First-principles data

ZrPdGe (space group Pnma) by r2SCAN => opaque-surface solar absorptance α$_{sol}$ 46 %, luminous transmittance T$_{lum}$ for a 10 nm thin film 22 %, energy width ΔE of the hyperbolic window 0.00 eV, average interband contribution to Im(ε) in the 800–2500 nm range 31
IrAl3 (space group P42/mnm) by r2SCAN => opaque-surface solar absorptance α$_{sol}$ 48 %, luminous transmittance T$_{lum}$ for a 10 nm thin film 19 %, energy width ΔE of the hyperbolic window 0.00 eV, average interband contribution to Im(ε) in the 800–2500 nm range 15
hexagonal barium copper antimonide (BaCuSb) (space group P6$_{3}$/mmc) by r2SCAN+rVV10 => opaque-surface solar absorptance α$_{sol}$ 59 %, luminous transmittance T$_{lum}$ for a 10 nm thin film 28 %, energy width ΔE of the hyperbolic window 0.00 eV, average interband contribution to Im(ε) in the 800–2500 nm range 1.5
orthorhombic Sn$_{3}$Se$_{2}$S (space group Immm) by r2SCAN+rVV10 => opaque-surface solar absorptance α$_{sol}$ 43 %, luminous transmittance T$_{lum}$ for a 10 nm thin film 11 %, energy width ΔE of the hyperbolic window 0.00 eV, average interband contribution to Im(ε) in the 800–2500 nm range 21
Ra2Ge (space group Pnma) by r2SCAN => opaque-surface solar absorptance α$_{sol}$ 51 %, luminous transmittance T$_{lum}$ for a 10 nm thin film 25 %, energy width ΔE of the hyperbolic window 0.00 eV, average interband contribution to Im(ε) in the 800–2500 nm range 10
monoclinic AuAsO$_{3}$ (space group C2/m) by r2SCAN => opaque-surface solar absorptance α$_{sol}$ 84 %, luminous transmittance T$_{lum}$ for a 10 nm thin film 91 %, energy width ΔE of the hyperbolic window 0.00 eV, average interband contribution to Im(ε) in the 800–2500 nm range 0.73
YBi2F11 (space group Ibam) by r2SCAN => opaque-surface solar absorptance α$_{sol}$ 70 %, luminous transmittance T$_{lum}$ for a 10 nm thin film 97 %, energy width ΔE of the hyperbolic window 0.94 eV, average interband contribution to Im(ε) in the 800–2500 nm range 6.6
hexagonal strontium gold antimonide (SrAuSb) (space group P6$_{3}$/mmc) by r2SCAN+rVV10 => opaque-surface solar absorptance α$_{sol}$ 56 %, luminous transmittance T$_{lum}$ for a 10 nm thin film 19 %, energy width ΔE of the hyperbolic window 0.00 eV, average interband contribution to Im(ε) in the 800–2500 nm range 8.0
monoclinic nickel ruthenium phosphide (NiRuP$_{6}$) (space group C2/m) by r2SCAN => opaque-surface solar absorptance α$_{sol}$ 55 %, luminous transmittance T$_{lum}$ for a 10 nm thin film 24 %, energy width ΔE of the hyperbolic window 0.00 eV, average interband contribution to Im(ε) in the 800–2500 nm range 6.6
tetragonal lanthanum rhodium silicide (LaRhSi) (space group P4/nmm) by r2SCAN => opaque-surface solar absorptance α$_{sol}$ 47 %, luminous transmittance T$_{lum}$ for a 10 nm thin film 29 %, energy width ΔE of the hyperbolic window 0.00 eV, average interband contribution to Im(ε) in the 800–2500 nm range 35
BaIn2Sb2 (space group P63/mmc) by r2SCAN+rVV10 => opaque-surface solar absorptance α$_{sol}$ 57 %, luminous transmittance T$_{lum}$ for a 10 nm thin film 24 %, energy width ΔE of the hyperbolic window 0.00 eV, average interband contribution to Im(ε) in the 800–2500 nm range 2.2
AcPdSb (space group P63/mmc) by r2SCAN+rVV10 => opaque-surface solar absorptance α$_{sol}$ 54 %, luminous transmittance T$_{lum}$ for a 10 nm thin film 30 %, energy width ΔE of the hyperbolic window 0.00 eV, average interband contribution to Im(ε) in the 800–2500 nm range 6.7
tetragonal intermetallic Ti$_{2}$FeGa$_{2}$ (space group I4$_{1}$/amd) by r2SCAN => opaque-surface solar absorptance α$_{sol}$ 43 %, luminous transmittance T$_{lum}$ for a 10 nm thin film 19 %, energy width ΔE of the hyperbolic window 0.00 eV, average interband contribution to Im(ε) in the 800–2500 nm range 37
BaIn2Bi2 (space group P63/mmc) by r2SCAN+rVV10 => opaque-surface solar absorptance α$_{sol}$ 54 %, luminous transmittance T$_{lum}$ for a 10 nm thin film 20 %, energy width ΔE of the hyperbolic window 0.00 eV, average interband contribution to Im(ε) in the 800–2500 nm range 5.9
hexagonal yttrium palladium arsenide (YPdAs) (space group P$\bar{6}$2m) by r2SCAN => opaque-surface solar absorptance α$_{sol}$ 56 %, luminous transmittance T$_{lum}$ for a 10 nm thin film 29 %, energy width ΔE of the hyperbolic window 0.12 eV, average interband contribution to Im(ε) in the 800–2500 nm range 10
chalcopyrite TlCuSe$_{2}$ by r2SCAN => opaque-surface solar absorptance α$_{sol}$ 63 %, luminous transmittance T$_{lum}$ for a 10 nm thin film 52 %, energy width ΔE of the hyperbolic window 0.00 eV, average interband contribution to Im(ε) in the 800–2500 nm range 15